DFT results

r2SCAN+rVV10 gives PdAg2I6 (P-31m, trigonal) (remark: doubtful: it includes the strain energy of another functional's geometry) an energy of formation of -0.4 eV/atom.

GGA-PBEsol gives MgZn5 (P-62m) a volume of 15 Å³/atom.

AM05 predicts that NiAu (P4/nmm) has a density of states within about 0.2 eV of the Fermi level of 1.138 states/eV per atom, a mean Fermi velocity of 2.186 10⁵ m/s, a spin polarisation near the Fermi level of -63.30 % and a largest spin moment on one atom of 0.472 μB.

MS-B86bl gives Sr3S2Se (P-3m1) a mean electron mass of 0.43 m_e.